DFT results

PBEsol run on ordered W0.8Mo0.2C (P-6m2), tantalum incorporated on the tungsten sublattice (Ta(W)) (site 1 of 2), 1 out of 16 finished: energy of substitution = -0.08 eV
PBEsol run on zeta′-Au5Sn, lutetium incorporated on the gold sublattice (Lu(Au)) (next to 10 Au and 2 Sn), 1 out of 20 (remark: doubtful) finished: energy of substitution = -2.15 eV
r²SCAN run on wurtz-stannite Cu2CdSiS4, arsenic incorporated on the copper sublattice (As(Cu)), 1 out of 8 finished: unit-cell parameter a = 7.555 angstrom, cell length b = 6.529 angstrom, c lattice constant = 6.382 angstrom, atomic volume change ΔΩ/Ω_0 = 2.944 %
PBEsol run on (110) Ti3Ru2Pt surface (P4/mmm), 8.8 Å thick film finished: N(E) within ~0.2 eV of E_F = 0.669 states/eV per atom
HSE06 run on Al6BP7 (R3m), neutral aluminum monovacancy (V(Al)) (site 2 of 6), 42-atom cell, μ_i = μ_i(pure element) (remark: doubtful: it includes the strain energy of another functional's geometry) finished: E_form = 6.00 eV
r²SCAN+D3(BJ)-ATM run on Ca4Bi2O (I4/mmm), neutral calcium monovacancy (V(Ca)) (10-fold site), 35-atom cell, μ_i = μ_i(pure element) finished: E_form = 4.05 eV
r²SCAN run on TiO (P-62m), Ru substituting for Ti (6-fold site), 1 in 18 finished: unit-cell parameter a = 5.001 angstrom, c lattice constant = 2.878 angstrom, average distance from the dopant site to its 6 nearest neighbors = 2.228 angstrom, atomic volume change ΔΩ/Ω_0 = 1.356 %
HSE03 run on TiMo4S8Se2 (Cm), nanosheet, 1-layer (remark: doubtful: the gap is so narrow that the bands may be crossed or inverted) finished: calculated band gap E_g = 0.13 eV